PdSO3 [C2/m] was studied in r2SCAN+rVV10, where its average volume per atom equals 14.1 Å^3/atom.